When Zr3TiSe4 in Fdd2 is calculated with PET-MAD-S 1.6 (machine-learned potential), the maximum zone-centre phonon frequency ω_max of the modelled cell is 244.5 cm⁻¹.

We ran r2SCAN on Ca2MgCoRh in C2/c (remark: doubtful) and found that its maximum zone-centre phonon frequency ω_max of the modelled cell is 305.3 cm⁻¹.